DFT results

Within RPBE//r2SCAN+rVV10, the reaction Et2S → C4H9S* + H* (by C-H scission; Et2S = diethyl sulfide) on Cu (111), bare (0.88 nm² cell) (remark: r2SCAN+rVV10 missed its lab check on barriers) is found to have an activation energy from the adsorbed state of 1.66 eV and a saddle-point energy relative to the isolated reactants of 1.83 eV.
Within HSE06 on r2SCAN+rVV10 geometries, monoclinic (P21/c) ZrO2 with Lu on 12.5% of the cation sites and Ta on 12.5% of the cation sites (stress-free, one quasi-random Zr24Lu4Ta4O64 cell) (remark: not checked against measurements) is found to have a total energy relative to the ferroelectric orthorhombic phase (Pca21) of -49.2 meV per formula unit.
Within r2SCAN-D4//ωB97X-D3(BJ), the gas-phase dissociative electron attachment e⁻ + Sn(NMe2)3 → Sn(NMe2)2⁻ + NMe2 (remark: not checked against measurements) is found to have a thermodynamic threshold (T = 0 K) of 0.28 eV.
Within vdW-DF2, ZrCp(NMe2)3 adsorbed on Mo(110), with half a layer of O in threefold hollows (2×1) (coverage 0.89 per nm², intact) (remark: at best metastable, as a reacted form is lower in r2SCAN+rVV10) is found to have a shortest Zr-O bond length between adsorbate and surface of 2.24 angstrom.
Within transition-state theory on ωB97M-V//r2SCAN+rVV10, HfCl4 adsorbed on a full inhibitor layer of acetylacetone (enol) (bound by Hacac + OH* → C5H7O2* + H2O; 3.6 per nm²) on amorphous Al$_{2}$O$_{3}$ film surface with an areal OH density of 7.2/nm² (1.11 nm² cell, gas at 10 Pa) (remark: not checked against measurements; one patch of a glass that a learned potential made; the slab has a lower form; with estimated vibrations) is found to have a log10 of the equilibrium fractional coverage of the molecular (non-dissociated) precursor state at 250 °C, ignoring its reactions of 0.0.
the gas-phase dipolar dissociation e⁻ + CdI → Cd⁺ + I⁻ + e⁻ was studied in B2GP-PLYP-D3(BJ)//ωB97X-D3(BJ) (remark: not checked against measurements), where its thermodynamic threshold (T = 0 K) equals 6.92 eV.
the gas-phase dissociative electron attachment e⁻ + TiCl2(OtBu) → TiCl(OtBu) + Cl⁻ was studied in B2GP-PLYP-D3(BJ)//ωB97X-D3(BJ) (remark: not checked against measurements), where its thermodynamic threshold (T = 0 K) equals 1.26 eV.
Sn_Ga with an additional F near the a-SiO$_{2}$/a-InGaZnO$_{4}$ interface, model 2 (2.5 Å into the amorphous InGaZnO4 from interface 1) was studied in HSE06 (remark: one site in one model; this method missed its lab check), where its Fermi contact coupling of 119Sn at the atom carrying the most spin, charge state +1 equals -14676.9 MHz.
An O atom (neighbours Ga at 1.85 Å (which has 5 O), In at 2.07 Å (6 O), In at 2.17 Å (6 O)) in amorphous InGaZnO_x (In/Ga/Zn molar ratio 4/1/1) (defect-free, quenched sample 4, 1 eV broadening, energy scale calibrated to ZnO's measured peak) was studied in LAK with a full core hole on r2SCAN geometries (remark: not checked against measurements; a learned potential made the glass), where its absolute height of the 1st of 2 peaks in the oxygen K-edge absorption spectrum equals 1.17 Mb and its peak absorption cross section at the oxygen K edge (2nd peak out of 2) equals 0.72 Mb.
Within HSE06 on r2SCAN geometries, an In atom (bonded to 5 O; to 6 O without the defect; 2.64 Å from the defect) at an O vacancy (charge +2; the missing O was bonded to 3 In; nearest metals In at 2.6 Å, In at 2.6 Å, In at 2.7 Å, In at 3.1 Å and In at 3.5 Å) in amorphous InGaZnO_x (In/Ga/Zn molar ratio 3/1/1) (remark: such values missed their lab check, which had only other elements; a learned potential made the glass) is found to have a nuclear quadrupole interaction constant C_Q(¹¹⁵In) of -258 MHz.
missing O atom with H added, near the boundary of amorphous HfO$_{2}$ on amorphous In$_{3}$GaZn$_{2}$O$_{8}$ (6.4 Å into the amorphous In3GaZn2O8 from interface 1) was studied in HSE06 (remark: one site in one model; the passivant doesn't stay bonded at the defect; not checked against measurements), where its binding energy E$_{b}$ referenced to an isolated H atom, positive for a bound state, with the defect charge unchanged at +1 equals 3.37 eV.
The (0001) I2 intrinsic stacking fault in zinc sulfide [P6$_{3}$mc] was studied in r²SCAN, where its dilatation normal to the fault plane equals -0.018 angstrom and its fault-induced potential step ΔV (electron potential energy), crossing towards the cation face equals -0.022 eV.
Within HSE06, interstitial Mg in rutile germanium dioxide [P4$_{2}$/mnm] (with the pure elements as reservoirs) (remark: a lower state may be missing; not checked against measurements) is found to have a formation energy ΔE$_{f}$ with the Fermi level at the center of the bandgap of -1.44 eV, a favored charge state for the Fermi level at the gap center of 2 e and an E$_{form}$ at the VBM (q = +2) of -5.25 eV.
hexafluoroacetylacetone (enol) adsorbed on bare Ni(111) (coverage 1.20 per nm², intact) was studied in r2SCAN+rVV10 (remark: this method missed its lab check), where its energy of adsorption, negative when adsorption is favorable equals -2.06 eV.
the reaction PH3* → PH2* + H* on Ru/Si-terminated CsCl-type RuSi(110) was studied in harmonic transition-state theory on rev-vdW-DF2 (remark: this method missed its lab check on barriers; the saddle is mainly another motion than the bond's breaking), where its log10 k$_{fwd}$ (s⁻¹) at 200 °C equals 9.1, its log10 k$_{fwd}$ (s⁻¹) at 300 °C equals 9.6, its log10 k$_{fwd}$ (s⁻¹) at 400 °C equals 9.9, its log10 k$_{b}$ (s⁻¹ per site, unit coverages) at 300 °C equals 8.3 and its log₁₀ of the surface reaction probability per collision from the gas phase at 300 °C equals 0.0.
Ba-Ta co-doped m-Hf$_{0.5}$Zr$_{0.5}$O$_{2}$ (P21/c), 6.25 cat% Ba and 12.5 cat% Ta (stress-free, one quasi-random Hf13Zr13Ta4Ba2O64 cell) was studied in r2SCAN+rVV10 (remark: not checked against measurements; the monoclinic phase is strongly distorted), where its Hill bulk modulus, B$_{H}$ equals 189 GPa and its G$_{VRH}$ equals 77 GPa.